DFT results

formula & case & theory & ¹⁴N HFC principal value A$_{ii}$ (lowest in magnitude) [MHz] & ¹⁴N HFC principal value A$_{ii}$ (second largest in magnitude) [MHz] & ¹⁴N HFC tensor principal value of greatest magnitude [MHz] & core polarisation term of the ¹⁴N isotropic HFCC [MHz] \\
\hline
h-boron nitride & C dopant on a N site paired with a C dopant on a N site, at the measured lattice, charge +1, spin 1/2, about C2v symmetry, nucleus: N with 3 B at 1.42 to 1.46 Å, 2.56 Å from the atom with the most spin & HSE06 & -1.94 & -2.35 & 17.9 & -6.67 \\